| Crystal | Symmetry | Theory | Remark | Result |
|---|---|---|---|---|
| ordered Al<sub>0.25</sub>Ga<sub>0.75</sub>P<sub>0.5</sub>As<sub>0.5</sub> | P-1 | MS-B86bl | doubtful: it includes the strain energy of another functional's geometry | energy of mixing from Ga2PAs and Al2PAs in the P21/m structure -6.018 meV/atom |
| Mo3RbSe3 | P63/m, No. 176 | PBEsol | - | volume 23.8 Å³ per atom |
| Cd5ZnS4TeSe | Pm | PET-OMat-S (machine-learned potential) | - | shear modulus (Hill average) 17.60 GPa; Young's modulus (Hill average) 47.20 GPa; highest zone-centre vibration of the computed cell 273.5 cm⁻¹; energy of mixing from Cd5ZnS4Se2 and Cd5ZnS4Te2 in the Pmm2 structure 0.965 meV/atom; Poisson's ratio (Hill average) 0.341; longitudinal speed of sound in a polycrystal 3.858 km/s |
| In2Ga2BAs5 | I-4m2 | HISS | - | calculated smallest direct gap 0.898 eV; hole mass (harmonic mean over directions) 0.137 m_e |